DFT results

| Compound | Case | Functional | Remark | QTAIM charge of the attacked W center [e] | Bader charge on the leaving O atom [e] | QTAIM charge of the molecule's F atom [e] | net Bader charge on the transferring H [e] |
|---|---|---|---|---|---|---|---|
| amorphous WO3 | reaction W-O + HF → W-F + H-O of one molecule with one W-O bond, at one 1.93 Å bond picked as typical, with the attacked W bonded to 6 O, and the leaving O to 2 W at an angle of 109° to the bond, with the molecule beside it, before it reacts | r²SCAN+rVV10 | a learned potential made the glass; its cells are open ones, with large voids | 3.08 | -1.04 | -0.78 | 0.76 |